Calculated properties

## β-Al0.25Ga1.75O3/β-Ga2O3 heterojunction on a (010) β-Al0.5In0.25Ga1.25O3 substrate
a dielectric-dependent hybrid+SOC results
conduction band lineup (β-Ga2O3 measured from β-Al0.25Ga1.75O3): -0.225 eV
calculated E_g(β-Al0.25Ga1.75O3): 5.19 eV
calculated E_g(β-Ga2O3): 4.99 eV

## Pnma PtGe(011) on Pbcn MgTe2O5(010)
r2SCAN+rVV10 results
remark: this method failed a lab check: work of separation
work of separation (WoS): 0.682 J/m2

## Fm-3m Cu(111) on I4/mmm La2O2Te(101)
r2SCAN+rVV10 results
remark: this method failed a lab check: work of separation
work of separation (WoS): 0.850 J/m2

## film of Sr2Si(001) on ZnO(11-20), lattice match 2
r2SCAN+rVV10 results
work of separation (WoS): 1.39 J/m2
shortest distance across the interface: 2.40 Å
interface dipole barrier: -1.81 eV

## film of Ag(100) on PbZrO3(001)
r2SCAN+rVV10 results
shortest distance across the interface: 2.30 Å
interface dipole barrier: 0.983 eV

## BaCdSbF (P4/nmm)
r2SCAN+rVV10 results
magnetic moment: 0.00 μ_B/atom

## Pt3Sn(111)/PbF2(111) interface
r2SCAN+rVV10 results
interfacial separation: 2.36 Å

## film of Ag(111) on TiSe(10-10)
r2SCAN+rVV10 results
work of separation (WoS): 1.02 J/m2
shortest distance across the interface: 2.64 Å
contact potential difference: 0.661 eV

## B2 TiCo(110) slab (Pm-3m), ISPIN = 1
r²SCAN results
work function φ: 4.14 eV

## film of ScPt(110) on LaGa2(0001)
r2SCAN+rVV10 results
work of separation (WoS): 2.46 J/m2
shortest distance across the interface: 2.51 Å
contact potential difference: -0.649 eV

## NbP(101) on a HfSiO4(100) substrate
r2SCAN+rVV10 with HSE06 band edges results
remark: this method failed a lab check: a barrier's change between two metals on one substrate
n-type Schottky barrier: 2.51 eV
p-type Schottky barrier: 4.78 eV

## RbTbSe2(10-11)/CuGaSe2(110)
r2SCAN+rVV10 with HSE06 band edges results
remark: 4f levels left out
valence band lineup (RbTbSe2 measured from CuGaSe2): -0.266 eV
conduction band lineup (RbTbSe2 measured from CuGaSe2): 0.909 eV

## IrO2(110) on a Ba2ZnSb2(010) substrate
r2SCAN+rVV10 with HSE06 band edges results
remark: this method failed a lab check: a barrier's change between two metals on one substrate
n-type Schottky barrier: 0.242 eV
p-type Schottky barrier: 0.373 eV

## film of Bi2Te2Se(0001) on MoO3(100)
r2SCAN+rVV10 results
work of separation (WoS): 0.226 J/m2
shortest distance across the interface: 3.28 Å
interface dipole barrier: -1.03 eV

## tetragonal HfO2(001)/cubic SrZrO3(100), lattice match 2
r2SCAN+rVV10 with HSE06 band edges results
valence band lineup (HfO2 measured from SrZrO3): -1.09 eV
conduction band lineup (HfO2 measured from SrZrO3): 0.369 eV

## film of FeRh(110) on BaNbO3(110)
r2SCAN+rVV10 results
work of separation (WoS): 2.00 J/m2
shortest distance across the interface: 1.89 Å

## Zn2SnO4(001) [spinel (100)]/Ba2ZnSb2(110)
r2SCAN+rVV10 with HSE06 band edges results
valence band lineup (Zn2SnO4 measured from Ba2ZnSb2): -2.83 eV
conduction band lineup (Zn2SnO4 measured from Ba2ZnSb2): -0.634 eV

## film of CdF2(110) on Ta3N5(001)
r2SCAN+rVV10 results
work of separation (WoS): 1.94 J/m2
shortest distance across the interface: 1.99 Å
interface dipole barrier: 0.793 eV

## BaSbSe2F (2L)
r2SCAN+rVV10 results
reversible work of separation per unit interface area: 0.335 J/m2
shear stiffness K_s: 13.1 GPa/nm
interlayer distance between facing atomic planes: 3.23 Å

## film of GeSb2Te4(0001) on ZrS3(001)
r2SCAN+rVV10 results
work of separation (WoS): 0.307 J/m2
shortest distance across the interface: 3.74 Å
interface dipole barrier: -0.295 eV

## Im-3m Cs(110) on Fm-3m Cu(111), fit 3
r2SCAN+rVV10 results
work of separation (WoS): 0.984 J/m2
shortest distance across the interface: 3.22 Å
contact potential difference: -2.83 eV

## ZnSe(110)/RbTmO2(10-11)
r2SCAN+rVV10 with HSE06 band edges results
remark: 4f levels left out
valence band lineup (ZnSe measured from RbTmO2): 0.791 eV
conduction band lineup (ZnSe measured from RbTmO2): -1.98 eV

## Y2FeCo2 (Immm)
r²SCAN results
theoretical density: 6.46 g/cm3
energy relative to the most stable decomposition products: 60 meV per atom
cohesive energy of the solid: 4.54 eV atom⁻¹
electronic density of states at the Fermi level N(E_F): 0.66 per eV per atom

## film of Ir2P(111) on V3Sn(111)
r2SCAN+rVV10 results
work of separation (WoS): 5.00 J/m2
shortest distance across the interface: 2.49 Å
contact potential difference: 1.15 eV

## film of Mo2C(101) on Te(10-10)
r2SCAN+rVV10 results
shortest distance across the interface: 2.63 Å
interface dipole barrier: -0.559 eV

## film of TiN(100) on NdN(100)
r2SCAN+rVV10 results
shortest distance across the interface: 1.87 Å
interface dipole barrier: 0.0413 eV

## K deposited on AlSb(001)
r²SCAN results
γ_int: -0.665 J/m2

## film of TaN(10-11) (P-6m2) on BaSe3(101)
r2SCAN+rVV10 results
remark: this method failed a lab check: work of separation
work of separation (WoS): 3.60 J/m2

## NaLuS2(0001)/CaF2(111)
r2SCAN+rVV10 with HSE06 band edges results
valence band lineup (NaLuS2 measured from CaF2): 5.25 eV
conduction band lineup (NaLuS2 measured from CaF2): -0.996 eV

## Cr(110) on HfO2(100) (polar orthorhombic hafnia structure)
r2SCAN+rVV10 results
remark: this method failed a lab check: a work of adhesion's change between two substrates
interfacial cleavage energy: 2.25 J/m2
work of adhesion (lesser of the work of separation and twice the metal surface energy): 2.25 J/m2
angle of contact: 106 deg

## 2D heterostructure MoSTe/HfSeS
r2SCAN+rVV10 results
remark: unreliable, as it has next to no gap
E_b: 15.9 meV Å⁻²
interlayer spacing: 3.63 Å
interfacial dipole step ΔV: -0.200 eV

## Bi2Te3(0001)/K3P(10-10)
r2SCAN+rVV10 with HSE06 band edges results
valence band lineup (Bi2Te3 measured from K3P): -0.658 eV
conduction band lineup (Bi2Te3 measured from K3P): -1.27 eV